Computed values

[r2SCAN+rVV10] orthorhombic Cs₂KAlAs₂ [Ibam]: volume = 33.6 Å³ per atom
[r²SCAN] orthorhombic ordered Hf₁.₅Ti₁.₅In [Immm]: states at the Fermi level = 0.78 per eV per atom
[r²SCAN] hexagonal NbMn₃B₂ [P6/mmm]: nearest neighbours (Mn–B) = 2.09 Å, nearest neighbours (Nb–B) = 2.84 Å
[r2SCAN+rVV10] Cs5PmO4 [Pmmn]: formation energy = -1.82 eV per atom